Compound & Symmetry & Case & Theory & Remark & Result & measured \\
\hline
TlYTe$_2$ & R$\bar{3}$m, no. 166 & - & hybrid DFT (HSE06) & - & calculated band gap 1.17 eV & - \\
BiMgKCl$_6$ & P312, no. 149 & - & DFT (LDA) & doubtful & hole effective mass (harmonic mean over directions) 4.965 mₑ & - \\
AgRb$_2$F$_5$ & P4/mmm, no. 123 & - & hybrid DFT (HSE06) & - & second-order elastic constant C$_{11}$ 32.33 GPa; second-order elastic constant C$_{12}$ 5.10 GPa; second-order elastic constant C$_{13}$ 7.63 GPa; second-order elastic constant C$_{33}$ 60.82 GPa; second-order elastic constant C$_{44}$ -0.43 GPa & - \\
In$_2$Zn$_2$FePdTi$_2$ & P$\bar{4}$m2, no. 115 & - & DFT (r2SCAN) & doubtful & mean atomic volume 16.0 A^3/atom & - \\
MoWGeSi$_3$ & Amm2, no. 38 & - & WC & - & DOS within ~0.2 eV of E$_F$ 0.103 states/eV per atom & - \\
AgYCaSe$_3$ & Cmcm, no. 63 & - & optB88-vdW & - & calculated band gap 1.37 eV & - \\
CdCu$_2$SiS$_4$ & Pc, no. 7 & - & DFT-PBEsol & without LO-TO splitting & top zone-centre optical mode 507 cm-1 & - \\
V$_2$TaN$_3$ & R32, no. 155 & - & MS-B86bl & - & ΔE$_f$ -1.05 eV per atom & - \\
Ir$_2$Si & Fm$\bar{3}$m, no. 225 & - & PET-OMat-S (machine-learned potential) & - & modulus of rigidity (Hill average) 38.96 GPa; VRH Young's modulus 111.2 GPa; second-order elastic constant C$_{11}$ 409.1 GPa; second-order elastic constant C$_{12}$ 175.5 GPa; second-order elastic constant C$_{44}$ 14.59 GPa; Poisson's ratio (Hill) 0.427 & - \\
tetragonal lead titanate & P4mm, no. 99 & +3% biaxial strain in the (100) plane & DFT (r2SCAN) & without LO-TO splitting & top zone-centre optical mode 768 cm-1 & unstrained PbTiO3 (tetragonal, P4mm): highest zone-centre phonon 794 cm⁻¹ (single crystal, A1(LO3) mode, Raman) \\
Mo$_3$Ta$_2$ & R$\bar{3}$m, no. 166 & - & DFT-PBEsol & - & calculated band gap 0.00 eV & - \\
PbK$_2$STe & P2$_1$/m, no. 11 & +3.6% shear strain between [100] and [010] & DFT (r2SCAN) & - & calculated direct band gap 1.644 eV & - \\
Be2Hg4Te5Se & Cm & - & DFT-PBEsol & - & mean atomic volume 28.5 A^3/atom & - \\
Cd$_5$SeTe$_4$ & I$\bar{4}$, no. 82 & - & r2SCAN+rVV10 & - & electron band mass 0.09 mₑ & - \\
ZnSc$_2$La & P4/mmm, no. 123 & - & SevenNet-l3i5 (machine-learned potential) & - & modulus of rigidity (Hill average) 19.44 GPa; VRH Young's modulus 51.13 GPa; second-order elastic constant C$_{11}$ 69.86 GPa; second-order elastic constant C$_{12}$ 27.11 GPa; second-order elastic constant C$_{13}$ 37.71 GPa; second-order elastic constant C$_{33}$ 71.95 GPa & - \\
YRbK$_2$I$_6$ & R3, no. 146 & - & DFT (r2SCAN) & - & softest optical mode frequency at q = 0 (negative if unstable) 27.16 cm-1; direction-averaged optical dielectric constant 2.922; isotropically averaged refractive index n(λ → ∞) 1.710; birefringence (n$_e$ − n$_o$) 0.004 & - \\
Cu$_2$Mg$_2$Ba & I4/mmm, no. 139 & -1.5% uniaxial strain along [001] & r2SCAN+SOC & - & mean atomic volume 23.5 A^3/atom & - \\
GaCoRuTi & F$\bar{4}$3m, no. 216 & at 8 GPa & DFT (r2SCAN) & - & softest optical mode frequency at q = 0 (negative if unstable) 242.9 cm-1 & - \\
GaZn$_2$NO$_2$ & Cmc2$_1$, no. 36 & - & PBE0 & - & softest optical mode frequency at q = 0 (negative if unstable) 111.1 cm-1 & - \\
In$_6$Ni & P4/mmm, no. 123 & - & BEEF-vdW & - & ΔE$_f$ 0.01 eV per atom & - \\
AlInN$_2$ & R3m, no. 160 & - & RS-DDH & - & calculated band gap 1.84 eV & Al0.5In0.5N (alloy, wurtzite, P63mc): optical gap 2.56 eV (film, sputtered on sapphire, degenerate n-type 10^20-10^21 cm-3, Burstein-Moss shifted) \\
V2W & C2/m & - & vdW-DF3-opt2 & - & DOS within ~0.2 eV of E$_F$ 1.153 states/eV per atom & - \\
orthorhombic Sr$_{2}$Y$_{2}$LiAgSe$_{6}$ & Amm2, orthorhombic & - & DFT (r2SCAN) & - & ΔE$_f$ -1.92 eV per atom & - \\
Be$_2$Ge$_2$P$_3$Sb & C2, no. 5 & - & hybrid DFT (HSE06) & - & mean atomic volume 19.1 A^3/atom & - \\
Au2RuBr6 & R-3 & - & DFT (r2SCAN) & doubtful: it includes the strain energy of another functional's geometry & ΔE$_f$ -0.30 eV per atom & - \\
MnGa & P213 & - & SOGGA & - & DOS within ~0.2 eV of E$_F$ 0.883 states/eV per atom; spin polarisation in the vicinity of the Fermi level -24.99 %; largest local spin magnetic moment μ$_{spin}$ 2.096 μB & - \\
AlB2-type MgB2 & P6/mmm & - & DFT (LDA) & - & ΔE$_f$ -0.15 eV per atom & formation enthalpy -13.3 kcal/mol, or -0.192 eV/atom (298 K) \\
LiC$_2$S$_2$ & C2/m, no. 12 & - & HSE12 & - & calculated direct band gap 2.340 eV & - \\
monoclinic ordered GaTe$_{0.25}$Se$_{0.25}$S$_{0.5}$ & Cm, monoclinic & - & SCAN+rVV10 & doubtful & electron band mass 0.19 mₑ & - \\
Zn2HfTiO6 & R3 & - & DFT (r2SCAN) & without LO-TO splitting & top zone-centre optical mode 765 cm-1 & - \\
Cu$_3$Ta$_4$ & P6/mmm, no. 191 & - & hybrid DFT (HSE06) & - & calculated band gap 0.00 eV & - \\
SnMgK$_2$Te$_4$ & I$\bar{4}$2m, no. 121 & - & WC & - & calculated direct band gap 0.936 eV & - \\